DFT results

Sn₂GeSi in No. 115 (under 4.5 GPa) was studied in PBE+D3, where its atomic volume equals 26.7 Å^3/atom.
SnSi₂Ge₃ in No. 119 ((001) in-plane biaxial strain of +1.5%) was studied in GGA-PBE (remark: doubtful), where its E_strain equals 3.799 meV per atom.